1. Cd(CH4N2S)2(SCN)2·2H2O in P-1, electrons: r²SCAN+SOC thermoelectric power (TEP) at 600 K with doping of 1e+18 per cubic centimetre -718 uV/K, thermoelectric power (TEP) at 600 K with doping of 1e+19 per cubic centimetre -520 uV/K, thermoelectric power (TEP) at 600 K with doping of 1e+20 per cubic centimetre -321 uV/K, thermoelectric power (TEP) at 600 K with doping of 1e+21 per cubic centimetre -119 uV/K